Calculated properties

Q: What does DFT (r2SCAN) give for the YAlSi(130) surface (space group Cmcm)?
A: The electron work function is 3.86 eV.

Q: What does hybrid DFT (HSE06) give for zinc-blende BeSe?
A: The magnetic moment is 0.00 μB per atom.

Q: What does DFT (r2SCAN) give for kyanite-type Al2GeO5?
A: The ΔEf is -2.76 eV per atom.

Task: estimate the DFT (r2SCAN) result for interstitial H in LaNi4Al (space group Cmmm).
Answer: binding energy Eb of one inserted H atom 0.28 eV, relaxation volume of one H interstitial 3.2 Å³ and change in total magnetic moment of the cell on adding one H atom 0.00 μB